DFT results

the reaction Ir(PF3)* → Ir* + PF3* on Si-terminated IrSi(011) (axes b < a < c) precovered with 10.2 P per nm², 1.57 nm² cell / rev-vdW-DF2 / iridium-phosphorus distance in the activated complex (bond being broken) 4.07 Å / abs(ν_imag) at the TS, rigid slab 24 cm^-1 / Bader charge on the adsorbate in the transition state (net) -0.44 e / zero-point energy correction to the forward activation energy -0.04 eV